tetragonal Ag3Zr2 (No. 139)
functional: PBEsol
density of states within about 0.2 eV of the Fermi level: 0.451 states/eV per atom
shear modulus (Hill average): 39.79 GPa
Young's modulus (Hill average): 107.2 GPa
elastic constant C11: 148.1 GPa
elastic constant C12: 100.4 GPa
elastic constant C13: 107.4 GPa

orthorhombic La2Sb(010) surface (No. 62), film 10.1 angstroms in thickness
functional: HSE06
density of states within about 0.2 eV of the Fermi level: 0.906 states/eV per atom